According to DFT (PBEsol), In3GaAl2N6 in P3m1 (remark: doubtful: the gap is so narrow that the bands may be inverted) has a hole mass (harmonic mean over directions) of 0.280 m_e. According to DFT (r2SCAN), a free-standing 2D crystal of MoSe2 (biaxial strain ε_∥ = +1.5%) (remark: doubtful) has a hole mass (harmonic mean over directions) of 0.560 m_e. At the DFT (PBEsol) level, Mg4Cd3S4Se3 in R3m (remark: doubtful: the differences between the cells may be largely numerical noise or rounding) shows a hole mass (harmonic mean over directions) of 0.440 m_e. At the DFT (PBEsol) level, a free-standing 2D crystal of ordered ZrS1.5Se0.5 (biaxial strain ε_∥ = +1.6%) (remark: doubtful) shows a hole mass (harmonic mean over directions) of 1.923 m_e. At the mBJ level, SiCO4 in Cmmm (remark: doubtful) shows a hole mass (harmonic mean over directions) of 2.041 m_e. According to DFT (PBEsol), InSc2YN4 in I4/mmm (+6.75% [110]/[001] shear strain) (remark: doubtful: two programs disagree under PBEsol) has a hole mass (harmonic mean over directions) of 0.379 m_e. According to DFT (LDA), ordered Hf0.75Zr0.25O2 in Pm-3m has a hole mass (harmonic mean over directions) of 0.726 m_e. According to GFN1-xTB (tight binding), HfSi3C4 in P3m1 (remark: doubtful) has a hole mass (harmonic mean over directions) of 1.683 m_e.